Computed values

compound  symmetry  system  theory  remark  result
Si2Cl6 adsorbed on Co/Si-terminated CoSi(100) precovered with 2.6 Me-amd per nm²  -  1.56 nm² cell, Me-amd: N,N'-dimethylacetamidinate  rev-vdW-DF2  -  shortest Si–Co bond length between adsorbate and surface 2.26 Å; shortest Cl–Co bond length between adsorbate and surface 2.29 Å; longest chlorine-silicon bond length in the adsorbate 2.39 Å; Si-Si bond length of the adsorbed species 2.40 Å
amorphous InGaZnO₄ generated with a cooling rate of 3 K/ps  -  Ga atom (bonded to 5 O; 3.70 Å from the defect) at an O vacancy with one H 4.4 Å away (charge +1; as H on metal; the missing O was bonded to 2 Ga and 1 Zn; the metals nearest to the vacant site are Ga at 1.8 Å, Ga at 2.0 Å, Zn at 2.7 Å, Zn at 2.9 Å and Zn at 3.2 Å)  LAK on r2SCAN geometries  such values missed their lab check; a learned potential made the glass  quadrupole interaction constant C_Q of the ⁷¹Ga nucleus 18.0 MHz
divanadium nitride (V₂N)  P3̄1m, trigonal  yttrium impurity atoms dissolved, Δμi ≤ 0 and vacancy E_f ≥ 0 as the only bounds on the rich limits, no limits from other compounds  r²SCAN  this method missed its lab check  activation energy for V-vacancy-mediated diffusion at equilibrium under V-rich conditions, referenced to the most stable site 4.84 eV; equilibrium activation energy for diffusion by the V vacancy mechanism, relative to its most stable site (N-rich limit) 3.19 eV
beta-silicon nitride  -  nearest-neighbor Oᵢ–P_Si pair, total magnetic moment 1 μB for q = -2 and 0 μB for q = -3, metastable configuration at q = -2  r²SCAN  it has rearranged away from the named sites; one charge is never the lowest (negative U); this method missed its lab check  (2-/3-) level relative to the valence band maximum 2.59 eV; (2-/3-) level's depth below the conduction band minimum 2.40 eV
gaseous SF5Br  -  name: bromopentafluorosulfur  binary-encounter-Bethe (BEB) theory on G0W0 levels//ωB97X-D3(BJ)  this method missed its lab check  σ_max (total electron-impact ionization) 11.8 Å²
monoclinic gallium oxide  -  Li_Ga defect, charge 0, spin 1, on the Ga site with 4 O at a mean 1.84 Å, about C1 symmetry, nucleus: O with 3 Ga at 1.85 to 2.00 Å, 4.93 Å from the atom with the most spin  r2SCAN on HSE06 geometries  in a test radical the isotropic part was over 25% off the all-electron value  isotropic hyperfine parameter a for ¹⁷O -18.4 MHz; electron–nuclear dipolar coupling constant T for ¹⁷O (A∥ = A_iso + 2T) -13.4 MHz
antipolar Pbca-Hf₀.₇₅Zr₀.₂₅O₂ with 6.25% of the host cations replaced by strontium and 3.12% of the oxygen sites left vacant to compensate  -  relaxed lattice parameters and positions (zero stress), one Hf₂₃Zr₇Sr₂O₆₂ SQS, no configurational averaging  PBEsol  not checked against measurements  shortest edge length of the pseudo-cubic unit cell 5.002 Å; pseudocubic lattice parameter bpc, with apc ≤ bpc ≤ cpc 5.101 Å; largest of the three pseudocubic cell lengths 5.254 Å
zirconium disilicide (ZrSi₂)  Cmcm, orthorhombic  vacancy-assisted Hf migration, on Zr's site, paired with a Zr vacancy, axes c < a < b  RPBE on r2SCAN geometries  the same calculation in r2SCAN missed its lab check  diffusion activation energy at constant vacancy concentration 5.01 eV
short-circuited thin-film capacitor of (001)-oriented P4mm PbTiO₃ contacted by the RuO₂ planes of two SrRuO₃(001) electrodes  -  17 cation planes thick, ending in PbO, cubic perovskite SrRuO3 strained to fit the film, abrupt single-domain model, with Ca in place of all the outermost cations at its top interface, polarized toward the top interface, at the interface that the polarization points toward  r2SCAN+rVV10  not checked against measurements  areal density of O(film)–Ru(electrode) contacts 6.6 per nm²; shortest distance from a film oxygen atom to an electrode ruthenium atom 2.03 Å; mean contact distance d(O_film–Ru_electrode) 2.03 Å; areal density of Ca(film)–O(electrode) contacts 26.6 per nm²; shortest distance from a film calcium atom to an electrode oxygen atom 2.47 Å; mean contact distance d(Ca_film–O_electrode) 2.47 Å
freestanding (101)-oriented tetragonal Hf₀.₅Zr₀.₅O₂ (P42/nmc) thin film with a thickness of 6 cation layers  -  Miller indices for a 3.6 × 3.6 × 5.2 Å cell, alternate Hf and Zr planes, bare, 2 Nd_Hf and 1 V_O per 45 Å² of cell area, dopants placed mid-slab  one-shot HSE06 on r2SCAN+rVV10 orbitals and geometries  not checked against measurements; includes the doped film's leaving its phase  neodymium dissolution energy (hexagonal Nd₂O₃ in, monoclinic HfO₂ out) -0.723 eV per Nd
AlTiN₂  I4₁/amd, tetragonal  Cᵢ defect, alternative low-energy site, C replacing and ejecting N, neighbours 3 Al + 3 Ti, displaced N host atoms, 0.04 Å from closest ideal N position  RPBE on rescaled r2SCAN geometries  not checked against measurements  relative energy above the r2SCAN lowest-energy site, where C has 1 N nearest neighbors and host N atoms are relaxed off their lattice sites, no ZPE 0.15 eV
(112)[1-10] symmetric tilt grain boundary in C11b MoSi2  -  stretched perpendicular to the GB plane at 0 K, in-plane lattice parameters fixed, bicrystal of 42 sites, 4.5 Å minimum width, GBs 14 Å apart, energy cutoff of 450 eV, strain measured from the undoped bicrystal length, tension taken as positive  r²SCAN  -  normal stress σn (ε = 0%) 0.0 GPa; normal stress σn (ε = 3%) 11.0 GPa; normal stress σn (ε = 6%) 19.0 GPa; normal stress σn (ε = 9%) 23.5 GPa; normal stress σn (ε = 9.75%) 23.2 GPa
θ-Al2O3  C2/m  Hf on Al's site next to Hf on Al's site, in its lowest form at each charge  r²SCAN  the pair may not be bound; not checked against measurements  relaxation volume at charge +2, Fermi level at the top of the valence band 21.5 Å^3; V_rel (q = +2, EF = CBM) 35.8 Å^3; gradient of formation energy against tensile biaxial strain, (001) plane, charge +2, p-type limit (EF at VBM) -440 meV/%; first derivative of the defect formation energy with respect to tensile strain, [100] uniaxial stress, q = +2, Fermi level pinned at the top of the valence band -91 meV/%
zinc-blende indium phosphide  -  Na_In defect, charge -1, spin 1/2, about C3v symmetry, nucleus: In with 4 P at 2.50 to 2.58 Å, 5.17 Å from the atom with the most spin, mean of 6 alike  HSE06  the isotropic part lacks core polarization  ¹¹⁵In HFC tensor principal value closest to zero -5.67 MHz; ¹¹⁵In A-tensor principal component (middle in magnitude) -5.95 MHz; ¹¹⁵In HFC tensor principal value of greatest magnitude -6.44 MHz
non-defective Zr–O bond near the monoclinic ZrO₂(001)/amorphous SiO₂ interface  -  0.3 Å into the monoclinic ZrO2 from interface 1, total charge 0, reaction: Zr-O + H2 → Zr-H + H-O  HISS + transition-state theory with a kT/h prefactor  one path at one site in one model; not checked against measurements  log10(k_forward [s⁻¹]), ZPE included, at 125 °C -9.6; log10(k_forward [s⁻¹]), ZPE included, at 400 °C -0.2; log10 kr (s⁻¹, ZPE-corrected, T = 125 °C) 6.4; log10 kr (s⁻¹, ZPE-corrected, T = 400 °C) 9.3
Al_3 on F-terminated TiN(111), F filling every site of the next N layer  -  putative global minimum, unreacted with the surface  RPBE  the same calculation in r2SCAN+rVV10 missed its lab check; the intact adatom is only metastable; rests on an intact structure that is metastable against reacting with the surface; an idealized termination  Eb = [n E_adatom/slab − E_cluster/slab − (n − 1) E_slab]/n 0.30 eV; energy to remove one atom from the cluster as an isolated adatom 1.00 eV
Hf(CH₃O)* + H* → Hf* + CH₃OH* on Hf/N-terminated HfN(100)  -  -  r2SCAN+rVV10//rev-vdW-DF2  this method puts whole depositions too far uphill  reaction energy with each species adsorbed separately 2.49 eV
amorphous In-Ga-Zn oxide (In:Ga:Zn = 1:4:1)  -  Ga atom (bonded to 4 O; 2.54 Å from the defect) at interstitial H (charge -1; as a hydroxyl; nearest metals Ga at 2.5 Å, Ga at 2.6 Å, In at 2.8 Å, Ga at 2.8 Å and Ga at 3.6 Å)  r²SCAN  not checked against measurements; a learned potential made the glass; metals trap two of the electrons, and in HSE06 such forms are almost never as stable as charge +1; without the cell's charged background, about 0.2 eV higher per unit of positive charge; with the core hole its sign may differ  ΔEB(Ga 1s, initial state) with respect to the pristine-film Ga average -0.03 eV; initial-state Ga 1s core-level shift (CLS) from the same atom's binding energy in the pristine structure 0.11 eV
the reactant complex of the gas-phase protolysis RuOF4 + CH3CH(CH3)OH → RuO(CH3CH(CH3)O)F3 + HF  -  singlet  ωB97X-D3(BJ)  -  ΔS(298 K, 1 bar) relative to separated reactants -164.5 J/(mol K); Hirshfeld fragment charge (first reactant) -0.15 e
aqueous [Au(NO₃)(OH)]⁻ ion  -  linear, singlet, ligand bound by 1 O; ligand, in any protonation state: nitrate  ωB97M-V/SMD//B3LYP-D4 with no outer waters  -  Wiberg bond index (WBI) for Au–O(ligand) 0.29; Wiberg index for the gold–hydroxide bond 0.47
clean Rh(111)  -  W atom (in F4W; bonded to 4 F, and to Rh of the surface) of the adsorbed product of the step WF5* → WF4* + F* (earlier: WF6 dissociates at its bond to F), adsorption density 1.01 nm⁻²  RPBE ΔSCF on r2SCAN+rVV10 geometries  its lab check passed, but had no case like this; its calibration, in a metal, may not carry over; the product may have lower forms; less sure for a transition metal in a compound  W 4f7/2 core-level binding energy (CLBE, Fermi-level reference, aligned to one measured peak) 33.97 eV
one monolayer of SnSiTe₂ in the SnS structure type, oriented with Si,Te above and Sn,Te below  -  polar input structure, geometry optimized  r2SCAN+rVV10  not checked against measurements; another form is lower than the polar one  min. Sn-Te bond length (Sn CN 5) 2.89 Å; largest Sn–Te interatomic distance for Sn with 5 neighbours 3.36 Å; min. Si-Te bond length (Si CN 5) 2.65 Å; largest Si–Te interatomic distance for Si with 5 neighbours 3.60 Å
amorphous oxide with a metal composition of In:Ga:Zn = 1:2:1  -  O atom (bonded to 1 In, 1 Ga and 1 Zn at 1.85 to 2.04 Å), pristine, quenched model 5  LAK on r2SCAN geometries  such values missed their lab check; a learned potential made the glass  ¹⁷O quadrupole coupling C_Q (eQV_zz/h) 4.24 MHz
clean θ-TaN(0001) (Ta-terminated)  -  ordered monolayer of the thiol C8H18S (R-SH → RS* + ½ H2, R = octyl), coverage 4.48 molecules nm⁻², 1 per surface cell  rev-vdW-DF2  -  N_gauche in the tails 0 per cell; average number of bonds between adsorbate and surface, Nb 3 per molecule; average S–Ta bond length (molecule–surface) 2.55 Å